DFT results

Co₃RuIr₄ in P4/mmm
functional: r²SCAN
elastic modulus c11: 554 GPa
elastic modulus c12: 80.3 GPa
elastic modulus c13: 222 GPa
elastic modulus c33: 407 GPa
elastic modulus c44: 215 GPa
elastic modulus c66: 135 GPa

Tl2Sn2S5 in C2/c
functional: r2SCAN+rVV10
elastic modulus c46: 1.8 GPa

MgRhAu in Cm
functional: r²SCAN
elastic modulus c46: -3.1 GPa

KTbP₄O₁₂ in P2₁
functional: r²SCAN
elastic modulus c11: 106 GPa
elastic modulus c12: 20.4 GPa
elastic modulus c13: 38.2 GPa
elastic modulus c22: 102 GPa
elastic modulus c23: 34.5 GPa
elastic modulus c33: 116 GPa

C₉H₁₂ClN in P1̄
functional: r2SCAN+rVV10
elastic modulus c24: -0.8 GPa
elastic modulus c25: -0.9 GPa
elastic modulus c26: -0.1 GPa
elastic modulus c34: -0.2 GPa
elastic modulus c35: 1.0 GPa
elastic modulus c36: 1.9 GPa

ordered GeSe₀.₇₅S₀.₂₅ in P1̄
functional: r2SCAN+rVV10
elastic modulus c24: -0.5 GPa
elastic modulus c25: 0.0 GPa
elastic modulus c26: 8.8 GPa
elastic modulus c34: -0.4 GPa
elastic modulus c35: 0.1 GPa
elastic modulus c36: 1.5 GPa

MgPTe₃ in R3̄
functional: r2SCAN+rVV10
elastic modulus c15: -4.4 GPa

Y₆SiAs₂Te₃ in C2/m
functional: r2SCAN+rVV10
elastic modulus c44: 74.3 GPa
elastic modulus c55: 40.9 GPa
elastic modulus c66: 35.6 GPa
elastic modulus c15: 18.5 GPa
elastic modulus c25: -9.9 GPa
elastic modulus c35: -7.0 GPa

ZnGa3Al2 in P-1
functional: r²SCAN
elastic modulus c44: 10.0 GPa
elastic modulus c55: 6.4 GPa
elastic modulus c66: 34.3 GPa
elastic modulus c14: 4.8 GPa
elastic modulus c15: -0.1 GPa
elastic modulus c16: 0.6 GPa

Sr3ErRhO6 in R-3c
functional: r²SCAN
elastic modulus c11: 192 GPa
elastic modulus c12: 77.4 GPa
elastic modulus c13: 69.8 GPa
elastic modulus c33: 273 GPa
elastic modulus c44: 69.7 GPa
elastic modulus c14: 10.9 GPa

ScZrBi in P4/nmm
functional: r²SCAN
elastic modulus c11: 99.8 GPa
elastic modulus c12: 68.1 GPa
elastic modulus c13: 62.5 GPa
elastic modulus c33: 156 GPa
elastic modulus c44: 30.2 GPa
elastic modulus c66: 66.8 GPa

rubidium peroxide in Immm
functional: r²SCAN
elastic modulus c44: 9.8 GPa
elastic modulus c55: 6.5 GPa
elastic modulus c66: 10.3 GPa

monoclinic double perovskite Sr₂HoSbO₆
functional: r²SCAN
elastic modulus c11: 246 GPa
elastic modulus c12: 115 GPa
elastic modulus c13: 91.1 GPa
elastic modulus c22: 246 GPa
elastic modulus c23: 80.0 GPa
elastic modulus c33: 276 GPa

Mg₈InGa₂ in P1̄
functional: r²SCAN
elastic modulus c44: 20.5 GPa
elastic modulus c55: 21.4 GPa
elastic modulus c66: 18.9 GPa
elastic modulus c14: 2.0 GPa
elastic modulus c15: 2.3 GPa
elastic modulus c16: -2.7 GPa

Ba₅Nb₂O₉(O₂) in C2/c
functional: r²SCAN
elastic modulus c46: 4.0 GPa

TmPtSn in P6̄2m
functional: r²SCAN
elastic modulus c11: 213 GPa
elastic modulus c12: 83.9 GPa
elastic modulus c13: 92.4 GPa
elastic modulus c33: 169 GPa
elastic modulus c44: 70.1 GPa

chromium thiophosphate in P1̄
functional: r2SCAN+rVV10
elastic modulus c11: 133 GPa
elastic modulus c12: 8.6 GPa
elastic modulus c13: 6.6 GPa
elastic modulus c22: 26.1 GPa
elastic modulus c23: 8.0 GPa
elastic modulus c33: 26.7 GPa

Au₄BiSb in Amm2
functional: r²SCAN
remark: elastically unstable
elastic modulus c44: -3.6 GPa
elastic modulus c55: 23.1 GPa
elastic modulus c66: 19.4 GPa

Y₂CoNi in Amm2
functional: r²SCAN
elastic modulus c44: 35.5 GPa
elastic modulus c55: 30.6 GPa
elastic modulus c66: 35.9 GPa

HfZr3Au2 in P4mm
functional: r²SCAN
elastic modulus c11: 198 GPa
elastic modulus c12: 80.8 GPa
elastic modulus c13: 111 GPa
elastic modulus c33: 167 GPa
elastic modulus c44: 70.5 GPa
elastic modulus c66: 42.7 GPa

HfTa₅Nb₆ in Immm
functional: r²SCAN
elastic modulus c44: 36.9 GPa
elastic modulus c55: 50.9 GPa
elastic modulus c66: 38.6 GPa

La2CoHfO6 in P21/c
functional: r2SCAN+U
elastic modulus c11: 262 GPa
elastic modulus c12: 119 GPa
elastic modulus c13: 120 GPa
elastic modulus c22: 227 GPa
elastic modulus c23: 119 GPa
elastic modulus c33: 226 GPa

MgZr4Pd in P4/mmm
functional: r²SCAN
elastic modulus c11: 160 GPa
elastic modulus c12: 54.4 GPa
elastic modulus c13: 82.4 GPa
elastic modulus c33: 75.5 GPa
elastic modulus c44: 66.9 GPa
elastic modulus c66: 30.3 GPa

YSc₃Hf in P1̄
functional: r²SCAN
elastic modulus c45: 0.7 GPa
elastic modulus c46: 0.4 GPa
elastic modulus c56: -3.3 GPa